{"formula": "BaPt2S3", "sg": "P41212", "xc": "r2SCAN meta-GGA", "powder d [pm/V]": 0.00, "largest d with pump and harmonic polarised alike [pm/V]": 0.00}
{"formula": "rhombohedral bismuth iron oxide", "sg": "R3c, No. 161", "xc": "r2SCAN+U", "rms displacement along one axis at 298 K (Bi) [Å]": 0.085, "rms displacement along one axis at 298 K (Fe) [Å]": 0.074, "rms displacement along one axis at 298 K (O) [Å]": 0.090}